Computed values

Task: estimate the LDA result for CuAgN2C2O2 in P-1 (P-1 order with 100% unlike pairs) (remark: doubtful: it includes the strain energy of another functional's geometry).
Answer: total-energy difference E − E(ordered C2/m) -24.30 meV per atom

Task: estimate the r2SCAN result for Pt6NiBi in P4/mmm (remark: doubtful: the run may have ended in a false, metastable or unconverged electronic or spin state).
Answer: electronic density of states near the Fermi level (within about 0.2 eV) 1.071 states/eV per atom, spin polarization near the Fermi level -47.04 % and largest local spin magnetic moment μ_spin 1.173 μ_B

Q: What does MS2 give for Y2GaAlN4 in C2/m (+1% [010] uniaxial strain)?
A: The calculated VBM–CBM gap is 1.36 eV.

Task: estimate the r2SCAN result for Mn4CoPdNi2 in Cmmm (at 10 GPa).
Answer: net spin moment 2.00 μB/atom

Q: What does EAM (force field) give for Au6Al in R-3 (remark: doubtful: it relaxed to a cell whose proportions differ from the given one's by over 8%; without LO-TO splitting)?
A: The top zone-centre optical mode is 201 cm⁻¹.

Task: estimate the r2SCAN result for Fe10CoPd in C2/m.
Answer: net spin moment 2.49 μB/atom

Q: What does HSE06+D3(BJ) give for C10H6Br2AgI4N2 in P-1 (lattice parameters set to C10H6Br2CuI4N2 values) (remark: doubtful: a missing or small moment may come from starting with too little spin, or none)?
A: The calculated VBM–CBM gap is 0.00 eV.

Q: What does SevenNet-l3i5 (machine-learned potential) give for LaAuCu2 in Amm2?
A: The mean atomic volume is 19.4 Å^3/atom.

Task: estimate the PBEsol result for MnRhNiIn in Pmmm.
Answer: bulk modulus B 167 GPa

Task: estimate the PBEsol result for Ti4VGa3 in I4/mmm.
Answer: mean atomic volume 15.0 Å^3/atom

Q: What does AM05 give for Y2Ni2O7 in Fd-3m (remark: doubtful: it includes the strain energy of another functional's geometry)?
A: The formation enthalpy is -2.08 eV atom⁻¹.

Task: estimate the DSH result for CsNaTlPO4 in I-4.
Answer: calculated min. direct gap 6.531 eV